Calculated properties

At the PBEsol level, In3GaAl2N6 (Cm) (-3% uniaxial strain along [100], other dimensions held) shows an average nearest-neighbor distance of 1.942 Å, a shortest center-to-vertex distance in the N coordination polyhedron of 1.856 Å and a maximum first-shell bond length around nitrogen of 2.159 Å.

At the PBE level, HfSnS4 (Pmn2_1) (at 20 GPa) shows a unit-cell edge length a of 3.482 Å, a b lattice parameter of 11.88 Å, a unit cell dimension c of 5.389 Å, a crystallographic density Dx of 6.338 g/cc, an average nearest-neighbor distance of 2.426 Å and a mean bond length between the S site and its 3 nearest neighbours of 2.447 Å.

According to PBEsol, a two-dimensional (2D) nanosheet of PtPI (+4% biaxial strain in its plane) (remark: doubtful) has an ionization potential (IP) of 4.3 eV.

At the LDA level, Sr2RuTiO6 (P4/mmm) (+0.8% biaxial strain in the (001) plane) shows an average DOS within approximately ±0.2 eV of the Fermi level of 0.410 states/eV per atom and a degree of spin polarisation around EF of 3.82 %.